DFT results

At the PBEsol level, single-layer GeSe with the SnS-type structure (at -2% strain along the zigzag axis with the other axis held, in a form that is relaxed from a start with the two planes slid opposite ways, and the metals close together between the chalcogens, on the polar form's lattice) (remark: not checked against measurements) shows an energy relative to the polar form of 59.15 meV per 4-atom cell.